First-principles data

When the dissociation of adsorbed HCOOH into COOH* and H* on Rh(111) bearing 1.3 hexafluoroacetylacetonate per nm² (1.57 nm² cell, hfac: hexafluoroacetylacetonate) is calculated with harmonic transition-state theory on RPBE//rev-vdW-DF2, the log10 of the forward rate constant in s⁻¹ (200 °C) is 7.3, the log10 of the forward rate constant in s⁻¹ (300 °C) is 8.2, the log10 of the forward rate constant in s⁻¹ (400 °C) is 8.9 and the log10 of the backward rate constant in s⁻¹ (300 °C, per site at unit coverages) is 3.9.
We ran harmonic transition-state theory on optB88-vdW//rev-vdW-DF2 on the reaction PtCl2(CO)2* → PtCl2(CO)* + CO* on Si-terminated PtSi(011) (axes b < a < c) precovered with 17.7 Pt per nm² (1.58 nm² cell) (remark: the same calculation in rev-vdW-DF2 missed its lab check on clean surfaces' barriers; the surface itself rearranges; an adsorbed state may be short-lived; may be too fast, as any rise to the separated fragments isn't counted) and found that its log10 of the forward rate constant in s⁻¹ (200 °C) is 12.6, its log10 of the forward rate constant in s⁻¹ (300 °C) is 12.7 and its log10 of the forward rate constant in s⁻¹ (400 °C) is 12.7.
We ran harmonic transition-state theory on optB88-vdW//rev-vdW-DF2 on the reaction Ru(cymene)(tmm)* → Ru(cymene)* + tmm* on Ru(0001) precovered with 5.0 H per nm² (1.59 nm² cell, cymene: p-cymene, tmm: trimethylenemethane) (remark: the same calculation in rev-vdW-DF2 missed its lab check on clean surfaces' barriers; the search may have missed a lower arrangement of the layer; DFT didn't follow the whole path; may be too fast, as any rise to the separated fragments isn't counted) and found that its log10 of the forward rate constant in s⁻¹ (200 °C) is 5.3, its log10 of the forward rate constant in s⁻¹ (300 °C) is 6.7 and its log10 of the forward rate constant in s⁻¹ (400 °C) is 7.6.
We ran harmonic transition-state theory on r2SCAN+rVV10//rev-vdW-DF2 on the reaction Al(CH3)3* → Al(CH3)2* + CH3* on Al-terminated Al3Ti(110) precovered with 3.6 CH3CH(CH3)O per nm² (1.4 nm² cell) (remark: the same calculation in rev-vdW-DF2 missed its lab check on clean surfaces' barriers; an adsorbed state may be short-lived; the saddle has no imaginary mode on a rigid slab; the layer rearranges into a higher form than its reference, and a lower one may exist) and found that its log10 of the forward rate constant in s⁻¹ (200 °C) is 3.9, its log10 of the forward rate constant in s⁻¹ (300 °C) is 4.9 and its log10 of the forward rate constant in s⁻¹ (400 °C) is 5.6.
When the reaction Ir(cod)(Cp)* → Ir(cod)* + (Cp)* on Ir(111) precovered with 5.6 NH per nm² (1.61 nm² cell, cod: 1,5-cyclooctadiene) is calculated with harmonic transition-state theory on optB88-vdW//rev-vdW-DF2 (remark: the same calculation in rev-vdW-DF2 missed its lab check on clean surfaces' barriers; the layer has a lower arrangement that the search missed; the search may have missed a lower arrangement of the layer; the saddle is mainly another motion than the bond's breaking; may be too fast, as any rise to the separated fragments isn't counted), the log10 of the forward rate constant in s⁻¹ (200 °C) is -4.3, the log10 of the forward rate constant in s⁻¹ (300 °C) is -1.3, the log10 of the forward rate constant in s⁻¹ (400 °C) is 0.9 and the log10 of the reaction probability per collision from the gas (300 °C, if the layer doesn't block it) is -8.8.
When the elementary step Al(N(CH3)2)3Cl* → Al(N(CH3)2)2Cl* + N(CH3)2* over the Al-terminated (100) surface of NiAl is calculated with harmonic transition-state theory on optB88-vdW//rev-vdW-DF2 (remark: the same calculation in rev-vdW-DF2 missed its lab check on barriers), the log10 of the forward rate constant in s⁻¹ (200 °C) is 5.8, the log10 of the forward rate constant in s⁻¹ (300 °C) is 7.1, the log10 of the forward rate constant in s⁻¹ (400 °C) is 8.0 and the log10 of the backward rate constant in s⁻¹ (300 °C, per site at unit coverages) is -0.5.
When the reaction Ru(Me-amd)(CO)* → Ru(Me-amd)* + CO* on Al/Ru-terminated RuAl(110) (Me-amd: N,N'-dimethylacetamidinate) is calculated with harmonic transition-state theory on optB88-vdW//rev-vdW-DF2 (remark: the same calculation in rev-vdW-DF2 missed its lab check on barriers), the log10 of the forward rate constant in s⁻¹ (200 °C) is 8.0, the log10 of the forward rate constant in s⁻¹ (300 °C) is 8.9, the log10 of the forward rate constant in s⁻¹ (400 °C) is 9.6 and the log10 of the backward rate constant in s⁻¹ (300 °C, per site at unit coverages) is 4.5.
When the reaction Al(dmap)Cl2* → Al(dmap)Cl* + Cl* on Al/Cu-terminated η2-CuAl(001) (axes b < c < a) (dmap: 1-dimethylamino-2-propoxide) is calculated with harmonic transition-state theory on r2SCAN+rVV10//rev-vdW-DF2 (remark: the same calculation in rev-vdW-DF2 missed its lab check on barriers), the log10 of the forward rate constant in s⁻¹ (200 °C) is 10.4, the log10 of the forward rate constant in s⁻¹ (300 °C) is 10.7, the log10 of the forward rate constant in s⁻¹ (400 °C) is 11.0, the log10 of the backward rate constant in s⁻¹ (300 °C, per site at unit coverages) is 9.9 and the log10 of the reaction probability per collision from the gas (300 °C) is 0.0.
When the elementary step Al(C2H5)3Br* → Al(C2H5)2Br* + C2H5* on the Al-terminated D0₂₃-ZrAl3(110) slab is calculated with harmonic transition-state theory on optB88-vdW//rev-vdW-DF2 (remark: the same calculation in rev-vdW-DF2 missed its lab check on barriers), the log10 of the forward rate constant in s⁻¹ (200 °C) is 9.2, the log10 of the forward rate constant in s⁻¹ (300 °C) is 9.8, the log10 of the forward rate constant in s⁻¹ (400 °C) is 10.2 and the log10 of the backward rate constant in s⁻¹ (300 °C, per site at unit coverages) is 4.8.
We ran harmonic transition-state theory on RPBE//rev-vdW-DF2 on the reaction Mo(NH)(PF3)* → Mo(PF3)* + NH* on Mo/N-terminated β-Mo2N(001) (remark: close to its periodic image, so may depend on the cell's size; only an estimate, as no saddle converged) and found that its log10 of the forward rate constant in s⁻¹ (200 °C) is 10.4, its log10 of the forward rate constant in s⁻¹ (300 °C) is 11.0, its log10 of the forward rate constant in s⁻¹ (400 °C) is 11.4 and its log10 of the backward rate constant in s⁻¹ (300 °C, per site at unit coverages) is 11.9.
When on Cu(111), the step Cu(CH3NC(CH3)NCH2)(a) → Cu(a) + CH3NC(CH3)NCH2(a) is calculated with harmonic transition-state theory on r2SCAN+rVV10//rev-vdW-DF2 (remark: the same calculation in rev-vdW-DF2 missed its lab check on barriers), the log10 of the forward rate constant in s⁻¹ (200 °C) is 8.8, the log10 of the forward rate constant in s⁻¹ (300 °C) is 9.4, the log10 of the forward rate constant in s⁻¹ (400 °C) is 9.8 and the log10 of the backward rate constant in s⁻¹ (300 °C, per site at unit coverages) is 10.6.
We ran harmonic transition-state theory on rev-vdW-DF2 on cyclo[CH(SiH3)CHCHCHCH]* → Cp(ads) + SiH3* on the Si-terminated (110) surface of Mo5Si3 (remark: this method missed its lab check on barriers; it probably has a faster way to split) and found that its log10 of the forward rate constant in s⁻¹ (200 °C) is 2.3, its log10 of the forward rate constant in s⁻¹ (300 °C) is 4.4, its log10 of the forward rate constant in s⁻¹ (400 °C) is 5.8, its log10 of the backward rate constant in s⁻¹ (300 °C, per site at unit coverages) is 0.7 and its log10 of the reaction probability per collision from the gas (300 °C) is -0.2.
We ran harmonic transition-state theory on RPBE//rev-vdW-DF2 on the reaction Ni(CH2CHCH2)(Cp)* → Ni(CH2CHCH2)* + (Cp)* on Ni-terminated δ-Ni2Si(100) (axes b < a < c) precovered with 4.8 I per nm² (cell cross-section 1.05 nm^2) (remark: the layer rearranges into a higher form than its reference, and a lower one may exist; may be too fast, as any rise to the separated fragments isn't counted; the reactant is unbound in this method, so this means little) and found that its log10 of the forward rate constant in s⁻¹ (200 °C) is -10.9, its log10 of the forward rate constant in s⁻¹ (300 °C) is -7.0 and its log10 of the forward rate constant in s⁻¹ (400 °C) is -4.3.
When CH3C(O)2CHC(CH3)O* → CH3C(CH)O* + CH3C(O)O* on Pt(111) is calculated with harmonic transition-state theory on rev-vdW-DF2 (remark: this method missed its lab check on barriers), the log10 of the forward rate constant in s⁻¹ (200 °C) is 11.7, the log10 of the forward rate constant in s⁻¹ (300 °C) is 12.0, the log10 of the forward rate constant in s⁻¹ (400 °C) is 12.1 and the log10 of the backward rate constant in s⁻¹ (300 °C, per site at unit coverages) is -2.9.
We ran harmonic transition-state theory on r2SCAN+rVV10//rev-vdW-DF2 on the reaction MoF5* → MoF4* + F* on Si-terminated Mo3Si(110) precovered with 7.4 Cl per nm² (1.35 nm² cell) (remark: the same calculation in rev-vdW-DF2 missed its lab check on clean surfaces' barriers; the layer rearranges into a higher form than its reference, and a lower one may exist; it may split as it lands; the saddle has no imaginary mode on a rigid slab; may be too fast, as any rise to the separated fragments isn't counted) and found that its log10 of the forward rate constant in s⁻¹ (200 °C) is 6.5, its log10 of the forward rate constant in s⁻¹ (300 °C) is 7.7 and its log10 of the forward rate constant in s⁻¹ (400 °C) is 8.5.
We ran harmonic transition-state theory on r2SCAN+rVV10//rev-vdW-DF2 on the reaction SiCl2F* → SiClF* + Cl* on Mo/Si-terminated tetragonal MoSi2(110) (remark: the same calculation in rev-vdW-DF2 missed its lab check on barriers) and found that its log10 of the forward rate constant in s⁻¹ (200 °C) is 12.9, its log10 of the forward rate constant in s⁻¹ (300 °C) is 13.0, its log10 of the forward rate constant in s⁻¹ (400 °C) is 13.0 and its log10 of the backward rate constant in s⁻¹ (300 °C, per site at unit coverages) is 10.6.
When the elementary step SiI2OCH(CH3)2* → CH3CH(CH3)O* + SiI2* over Si/Ti-terminated C54-TiSi2(131) with lattice axes ordered a < b < c is calculated with harmonic transition-state theory on rev-vdW-DF2 (remark: this method missed its lab check on barriers; further bonds break past the saddle), the log10 of the forward rate constant in s⁻¹ (200 °C) is 7.9, the log10 of the forward rate constant in s⁻¹ (300 °C) is 8.8, the log10 of the forward rate constant in s⁻¹ (400 °C) is 9.4 and the log10 of the backward rate constant in s⁻¹ (300 °C, per site at unit coverages) is 7.0.
We ran harmonic transition-state theory on rev-vdW-DF2 on the Al(CH3)Cl* → Al(CH3)* + Cl* step on the (101) face of Al/Cu-terminated θ-CuAl2 (remark: this method missed its lab check on barriers) and found that its log10 of the forward rate constant in s⁻¹ (200 °C) is 9.1, its log10 of the forward rate constant in s⁻¹ (300 °C) is 9.6, its log10 of the forward rate constant in s⁻¹ (400 °C) is 9.9 and its log10 of the backward rate constant in s⁻¹ (300 °C, per site at unit coverages) is 9.4.
We ran harmonic transition-state theory on rev-vdW-DF2 on the transfer of one hydrogen atom from CH3CHCH2* to the surface, leaving CH2CHCH2*, on CoAl(110) (Al/Co-terminated, 6.6 preadsorbed AlCl/nm²) (cell cross-section 0.91 nm^2) (remark: this method missed its lab check on clean surfaces' barriers; the layer rearranges into a higher form than its reference, and a lower one may exist) and found that its log10 of the forward rate constant in s⁻¹ (200 °C) is -1.1, its log10 of the forward rate constant in s⁻¹ (300 °C) is 1.4, its log10 of the forward rate constant in s⁻¹ (400 °C) is 3.1 and its log10 of the reaction probability per collision from the gas (300 °C, if the layer doesn't block it) is -12.8.
When cyclo[C(CH3)(NCH3)N(CH3)SiH]* → cyclo[C(CH3)(NCH3)N(CH3)Si]* + H* on the Ni/Si-terminated NiSi(010) surface (axes b < a < c) is calculated with harmonic transition-state theory on optB88-vdW//rev-vdW-DF2 (remark: the same calculation in rev-vdW-DF2 missed its lab check on barriers; only an estimate, as no saddle converged), the log10 of the forward rate constant in s⁻¹ (200 °C) is 10.9, the log10 of the forward rate constant in s⁻¹ (300 °C) is 11.1 and the log10 of the forward rate constant in s⁻¹ (400 °C) is 11.3.
When the reaction Ta(CH3O)2(NH2)* → Ta(CH3OH)(CH3O)(NH)* on N-terminated ε-TaN(10-11) is calculated with harmonic transition-state theory on optB88-vdW//rev-vdW-DF2 (remark: the same calculation in rev-vdW-DF2 missed its lab check on barriers), the log10 of the forward rate constant in s⁻¹ (200 °C) is -1.0, the log10 of the forward rate constant in s⁻¹ (300 °C) is 1.4, the log10 of the forward rate constant in s⁻¹ (400 °C) is 3.0 and the log10 of the backward rate constant in s⁻¹ (300 °C) is 7.9.
We ran harmonic transition-state theory on r2SCAN+rVV10//rev-vdW-DF2 on the reaction MoO2(acac)2* + O* → MoO2(CH3C(O)CHC(CH2)O)(acac)* + OH* on Mo(111) (acac: acetylacetonate) (remark: the same calculation in rev-vdW-DF2 missed its lab check on barriers) and found that its log10 of the forward rate constant in s⁻¹ (200 °C, per site at unit coverages) is 5.7, its log10 of the forward rate constant in s⁻¹ (300 °C, per site at unit coverages) is 6.9, its log10 of the forward rate constant in s⁻¹ (400 °C, per site at unit coverages) is 7.8 and its log10 of the backward rate constant in s⁻¹ (300 °C, per site at unit coverages) is 0.5.
When the surface reaction HfF2* + H* ⟶ HfF* + HF* on the Hf/N-terminated HfN(100) slab is calculated with harmonic transition-state theory on RPBE//rev-vdW-DF2 (remark: freeing the products takes more than this barrier; the path's real top is probably higher; only an estimate, as no saddle converged; a reactant or product has no intact minimum), the log10 of the forward rate constant in s⁻¹ (200 °C, per site at unit coverages) is -19.9, the log10 of the forward rate constant in s⁻¹ (300 °C, per site at unit coverages) is -14.2 and the log10 of the forward rate constant in s⁻¹ (400 °C, per site at unit coverages) is -10.2.
When the reaction HfCpCl* → HfCl* + (Cp)* on Si-terminated HfSi(210) (axes b < c < a) is calculated with harmonic transition-state theory on RPBE//rev-vdW-DF2 (remark: a much lower path may exist), the log10 of the forward rate constant in s⁻¹ (200 °C) is -6.3, the log10 of the forward rate constant in s⁻¹ (300 °C) is -2.8, the log10 of the forward rate constant in s⁻¹ (400 °C) is -0.3 and the log10 of the backward rate constant in s⁻¹ (300 °C, per site at unit coverages) is 10.7.
When the HCl* to Cl* + H* step over Si-terminated NiSi2(111) pre-covered by Ni at 15.6 per nm² (cell cross-section 1.15 nm^2) is calculated with harmonic transition-state theory on r2SCAN+rVV10//rev-vdW-DF2 (remark: the same calculation in rev-vdW-DF2 missed its lab check on clean surfaces' barriers), the log10 of the forward rate constant in s⁻¹ (200 °C) is 12.0, the log10 of the forward rate constant in s⁻¹ (300 °C) is 11.9, the log10 of the forward rate constant in s⁻¹ (400 °C) is 11.9, the log10 of the backward rate constant in s⁻¹ (300 °C, per site at unit coverages) is 7.7 and the log10 of the reaction probability per collision from the gas (300 °C) is 0.0.
When the SiH3N(CH3)2* → N(CH3)2* + SiH3* step on Si-terminated TaSi2(10-12) already holding 7.9 CH3O* per nm² (cell cross-section 1.53 nm^2) is calculated with harmonic transition-state theory on RPBE//rev-vdW-DF2 (remark: the surface itself rearranges; the layer rearranges into a lower form than its reference; an adsorbed state may be short-lived; it may split as it lands; the layer has a lower arrangement that the search missed; counts from the reactant's rearranged layer; the top may be too high, as its layer is in a higher form than the reactant's; the search may have missed a lower arrangement of the layer; may include a further rebuilding of the surface; only an estimate, as no saddle converged; may be too fast, as any rise to the separated fragments isn't counted; the reactant is unbound in this method, so this means little), the log10 of the forward rate constant in s⁻¹ (200 °C) is -21.7, the log10 of the forward rate constant in s⁻¹ (300 °C) is -16.3 and the log10 of the forward rate constant in s⁻¹ (400 °C) is -12.5.
We ran harmonic transition-state theory on r2SCAN+rVV10//rev-vdW-DF2 on the reaction Sc(CH3NCH2)(N(CH3)2)2* → Sc(N(CH3)2)2* + CH3NCH2* on Sc/Si-terminated ScSi(010) (axes c < a < b) (remark: the same calculation in rev-vdW-DF2 missed its lab check on barriers; further bonds break past the saddle) and found that its log10 of the forward rate constant in s⁻¹ (200 °C) is -5.8, its log10 of the forward rate constant in s⁻¹ (300 °C) is -2.3, its log10 of the forward rate constant in s⁻¹ (400 °C) is 0.1 and its log10 of the backward rate constant in s⁻¹ (300 °C, per site at unit coverages) is 11.6.
We ran harmonic transition-state theory on optB88-vdW//rev-vdW-DF2 on the dissociation of adsorbed Co(CH2CHCH2)(CO)3 into adsorbed Co(CH2CHCH2)(CO)2 and CO on the Co/Si-terminated CoSi(100) surface bearing 2.6 N(CH3)2 per nm² (cell cross-section 1.56 nm^2) (remark: the same calculation in rev-vdW-DF2 missed its lab check on clean surfaces' barriers; an adsorbed state may be short-lived; may be too fast, as any rise to the separated fragments isn't counted) and found that its log10 of the forward rate constant in s⁻¹ (200 °C) is 12.1, its log10 of the forward rate constant in s⁻¹ (300 °C) is 12.4 and its log10 of the forward rate constant in s⁻¹ (400 °C) is 12.5.
We ran harmonic transition-state theory on rev-vdW-DF2 on the reaction SiHCl3* → SiCl3* + H* on Si-terminated tetragonal WSi2(112) precovered with 4.0 N(CH3)2 per nm² (1.24 nm² cell) (remark: this method missed its lab check on clean surfaces' barriers; the barrier may be too low, as DFT didn't follow the whole path; may be too fast, as any rise to the separated fragments isn't counted) and found that its log10 of the forward rate constant in s⁻¹ (200 °C) is 4.4, its log10 of the forward rate constant in s⁻¹ (300 °C) is 5.9, its log10 of the forward rate constant in s⁻¹ (400 °C) is 6.9 and its log10 of the reaction probability per collision from the gas (300 °C, if the layer doesn't block it) is -7.3.
When *CHNHC → *CHNC + *H on the Co/Si-terminated CoSi2(110) facet is calculated with harmonic transition-state theory on RPBE//rev-vdW-DF2, the log10 of the forward rate constant in s⁻¹ (200 °C) is 7.9, the log10 of the forward rate constant in s⁻¹ (300 °C) is 8.8, the log10 of the forward rate constant in s⁻¹ (400 °C) is 9.5 and the log10 of the backward rate constant in s⁻¹ (300 °C, per site at unit coverages) is 9.5.
We ran harmonic transition-state theory on rev-vdW-DF2 on the reaction TiCpCl2* → TiCpCl* + Cl* on Si-terminated TiSi(210) (axes b < c < a) (remark: this method missed its lab check on barriers) and found that its log10 of the forward rate constant in s⁻¹ (200 °C) is 8.0, its log10 of the forward rate constant in s⁻¹ (300 °C) is 8.9, its log10 of the forward rate constant in s⁻¹ (400 °C) is 9.5 and its log10 of the backward rate constant in s⁻¹ (300 °C, per site at unit coverages) is 10.9.
When the reaction Al(C2H5)2(acac)* → Al(C2H5)(acac)* + C2H5* on Al-terminated Ni2Al3(10-11) (acac: acetylacetonate) is calculated with harmonic transition-state theory on rev-vdW-DF2 (remark: this method missed its lab check on barriers), the log10 of the forward rate constant in s⁻¹ (200 °C) is 8.6, the log10 of the forward rate constant in s⁻¹ (300 °C) is 9.1, the log10 of the forward rate constant in s⁻¹ (400 °C) is 9.5, the log10 of the backward rate constant in s⁻¹ (300 °C, per site at unit coverages) is 5.0 and the log10 of the reaction probability per collision from the gas (300 °C) is 0.0.